Computed values

Compound; Space group; Theory; Result
Ir2Ta; C2/m; r²SCAN; "unscreened free-carrier plasma energy ħω_p 3.79 eV; minimum principal-axis bare plasma energy ħω_p,min 3.02 eV; energy of the lowest plasmon mode 14.44 eV; solar absorptance of an opaque sample 43 %; luminous transmittance T_lum for a 10 nm thin film 14 %; spectral extent of optical hyperbolicity 0.00 eV"
AlMn3; Pmmm; r²SCAN; "unscreened free-carrier plasma energy ħω_p 2.63 eV; minimum principal-axis bare plasma energy ħω_p,min 1.41 eV; energy of the lowest plasmon mode 15.84 eV; localised surface plasmon Q factor (−ε_1/ε_2) for 633 nm light 0.07; solar absorptance of an opaque sample 42 %; luminous transmittance T_lum for a 10 nm thin film 22 %"